Computed values

According to r²SCAN+rVV10 shifted to the HSE06 gap, Cs$_2$ReBr$_4$Cl$_2$ in C2/m has a refractive index at 589 nm (at 34° from a) of 1.96, a refractive index at 589 nm (at 34° from c) of 2.04 and a refractive index at 589 nm (at 8° from b) of 2.07. At the r²SCAN level, Ba2Ni5Ge3 in Ibam shows a states at the Fermi level of 0.66 per eV per atom.